{"formula": "magnesium antimonide (Mg3Sb2)", "sg": "P-3m1, trigonal", "case": "under uniaxial strain of -1% in the [11-20] direction", "xc": "PET-MAD-S 1.6+D3(BJ) (machine-learned potential)", "remark": "without LO-TO splitting", "top optical phonon [cm⁻¹]": 255}